When Pd substituting for Li in RbLiMoO4 (Cc) (1 in 4) is calculated with PBEsol, the total magnetic moment per cell is 1 μB and the highest spin moment of any atom is 0.535 μB.
We ran PBEsol+U on Co substituting for Fe in FePO4 (C2221) (1 in 4) (remark: not the ground state) and found that its total magnetic moment per cell is 19 μB and its highest spin moment of any atom is 3.757 μB.